The neutral point defect Bᵢ in triclinic intermetallic Ag₇Al [P-1] (Ag-rich environment, 24 atoms per supercell) was studied in DFT (LDA) (remark: doubtful: it includes the strain energy of another functional's geometry), where its ΔEf equals 1.7 eV.